{"compound": "low-density amorphous InGaZnO4 (5.24 g/cm³)", "system": "Zn atom (bonded to 3 O; to 4 O without the defect; 2.56 Å from the defect) at an O vacancy (charge 0; the missing O was bonded to 2 Ga and 1 Zn; nearest metals Ga at 1.6 Å, Ga at 1.7 Å, Zn at 2.6 Å, Ga at 3.3 Å and Zn at 3.5 Å)", "method": "r2SCAN meta-GGA", "remark": "such values missed their lab check; a learned potential made the glass", "QCC C_Q for Zn-67 [MHz]": 44.9, "ηQ": 0.80}
{"compound": "amorphous In-Zn-O with In:Zn = 1:1", "system": "Zn atom (bonded to 4 O; 3.76 Å from the defect) at an O vacancy holding one H (charge +1; as H on metal; the missing O was bonded to 2 In and 1 Zn; nearest metals In at 2.0 Å, Zn at 2.1 Å, In at 2.2 Å, In at 3.1 Å and Zn at 3.7 Å)", "method": "r2SCAN meta-GGA", "remark": "such values missed their lab check; a learned potential made the glass; the sign means little, as η is near 1", "QCC C_Q for Zn-67 [MHz]": 8.9, "ηQ": 0.93}